Calculated properties

Q: What does r2SCAN on r2SCAN+rVV10 geometries give for a free-standing (111) film of 3 cation layers cut from monoclinic (P21/c) HfO2 (with 4 × (O replaced by 2 F) on each face per 49 Å² cell) (remark: not checked against measurements)?
A: The E_surf (mean of both faces, relative to the crystal and free HF and H2O at 0 K) is -0.85 J m-2, the total energy referenced to the monoclinic (P21/c) bulk crystal and isolated HF and H2O at T = 0 K is -429.4 meV per cation, the ΔE_rxn per O exchanged for 2 F (clean-slab reference, HF consumed, H2O formed, negative if favored) is -1.757 eV and the magnitude of the vacuum-level offset between the two faces is 0.00 eV.

Task: estimate the ωB97M-V//r2SCAN+rVV10 result for the ligand transfer F* + Al(CH3)3 → CH3* + AlF(CH3)2, which hands CH3 to a top La atom (originally bonded to 9 F) on LaF3(0001) surface (in-plane supercell area: 1.33 nm2) (remark: r2SCAN+rVV10 missed its lab check on barriers; a higher saddle may lie on the way; a lower path may exist; the ligand ends on another atom).
Answer: effective barrier including desorption, defined as the largest rise from any state to a later state 2.41 eV

Q: What does DD-RSH-CAM give for the Pt_i defect in hexagonal BN (remark: a lower state may be missing; this method missed its lab check)?
A: The max. stable charge state q is 2 e and the lower limit of the stable charge states is -2 e.

Task: estimate the r2SCAN meta-GGA result for a Ge dangling bond (backed by two Ge and one O) with added F near the interface of GeO2 on Ge(001) (0.8 Å into the Ge from interface 1) (remark: one site in one model; shallow levels aren't counted; a lower structure may be missing).
Answer: stable charge state throughout the Ge band gap 0.00 e

Task: estimate the r2SCAN on HSE06 geometries result for the N_O defect in sinoite (Si2N2O) (charge +1, spin 1, about Cs symmetry, nucleus: Si with 1 O at 1.62 Å and 3 N at 1.71 to 1.74 Å, 4.17 Å from the atom with the most spin, mean of 2 alike) (remark: HSE06, which gave the structure, may spread the hole too far; the isotropic part lacks core polarization).
Answer: ²⁹Si isotropic hyperfine coupling constant -2.40 MHz and b(²⁹Si) (A∥ = a + 2b) -0.37 MHz

Task: estimate the PBEsol (partly with r2SCAN force constants) + T-matrix and Boltzmann transport result for the Au_C defect in diamond (C) (q = -1, S = 2/2, without phonon–carrier scattering, n_def = 1×10²⁰ cm⁻³) (remark: the same calculation in r2SCAN missed its lab check on dopants that give free carriers; leaves out scattering by the defect's spin or reorientation; rough, as its spin state depends on the k-points).
Answer: mean inverse phonon lifetime at 4 THz from defect-induced force-constant changes alone 33 ns⁻¹, mean inverse phonon lifetime at 6 THz from defect-induced force-constant changes alone 910 ns⁻¹, mean inverse phonon lifetime at 8 THz from defect-induced force-constant changes alone 300 ns⁻¹, mean inverse phonon lifetime at 12 THz from defect-induced force-constant changes alone 100 ns⁻¹, mean inverse phonon lifetime at 16 THz from defect-induced force-constant changes alone 180 ns⁻¹ and mean inverse phonon lifetime at 24 THz from defect-induced force-constant changes alone 110 ns⁻¹

Q: What does PBEsol ΔSCF on r2SCAN+rVV10 geometries give for a Hf atom (in C3H7Cl2HfO; bonded to O and 2 Cl, and to 2 O of the surface) of the adsorbed product of the step O-HfCl3* + iPrOH → O-HfCl2(OiPr)* + HCl (earlier: HfCl4 binds at O-H and loses Cl as HCl) on hydroxylated α-cristobalite SiO2(101) (single silanols, 4.9 OH/nm²) (surface coverage 0.61 nm⁻²) (remark: not checked against measurements; the product may have lower forms; less sure for a transition metal in a compound)?
A: The Hf 4f7/2 BE shift from Hf with 4 bonded Cl neighbors in HfCl4 vapor is -1.58 eV.

Q: What does r2SCAN meta-GGA give for a Zn atom (with a share of the trapped electrons; neighbours O at 1.96, 2.02 and 2.13 Å; nearest metal Zn at 2.54 Å; 1.44 Å from the defect) at an O vacancy (charge 0; the missing O was bonded to 1 In and 3 Zn; nearest metals Zn at 1.4 Å, Zn at 1.8 Å, In at 2.0 Å, Zn at 2.5 Å and Zn at 3.1 Å) in a-In-Zn-O (cation ratio In:Zn = 1:3) (remark: such values missed their lab check; a learned potential made the glass; the structure isn't a minimum in HSE06)?
A: The ⁶⁷Zn quadrupole coupling C_Q (eQV_zz/h) is 14.3 MHz and the EFG tensor asymmetry is 0.78.